First-principles data

- clean GaP(110) slab, etch step COF2(g) → COF (on 1 P) + F (on 1 Ga) (COF2 breaking its C-F bond), surface unit cell of 1.25 nm²: ωB97M-V//r²SCAN+rVV10 (remark: not checked against measurements; the path starts from an adduct; the saddle covers only a later part of the step; the saddle covers only part of the step) reverse barrier 0.69 eV